Computed values

Compound & Symmetry & Functional & Result \\
\hline
HfPd2Si2 & I4/mmm & DFT (r2SCAN) & average interband contribution to Im(ε) in the 800–2500 nm range 18 \\
CsCuScBr$_6$ & #1 & hybrid DFT (HSE06) & magnitude of the largest Cu magnetic moment within atomic spheres 0.57 μB \\
ZnInMoO4 & Imma & r²SCAN+U & main component V$_{zz}$ of the EFG tensor at Zn -0.93 ×10²¹ V/m²; (V$_{xx}$ − V$_{yy}$)/V$_{zz}$ at the Zn site 0.54; magnitude of the Zn quadrupole coupling constant 2.73 MHz; highest pure quadrupole resonance frequency of zinc 0.780 MHz; main component V$_{zz}$ of the EFG tensor at In -2.63 ×10²¹ V/m²; (V$_{xx}$ − V$_{yy}$)/V$_{zz}$ at the In site 0.40 \\
Y5Se6 & C2/m & r²SCAN+rVV10 & DOS(E$_F$) 0.39 per eV per atom \\
Ba$_3$Zn$_4$Al$_2$ & #12 & DFT (r2SCAN) & G-modulus 16.8 GPa; elastic modulus (E) 43.4 GPa; Poisson ratio 0.29; D$_{calc}$ 4.78 g/cc; hydrostatic bulk modulus 34.0 GPa; universal elastic anisotropy (A$_U$) 1.5 \\
Mn$_2$Fe$_3$Al$_3$ & #71 & DFT (r2SCAN) & fractional change in magnetic moment per fractional change in volume 0.84; hydrostatic bulk modulus 117 GPa \\
NbZn$_2$In & #123 & DFT (r2SCAN) & Nb–Zn nearest-neighbor distance 2.86 Å; Zn–In nearest-neighbor distance 2.86 Å \\
Sr$_2$Ca$_3$Sn$_4$ & #14 & DFT (r2SCAN) & E$_f$ -0.8 eV per atom \\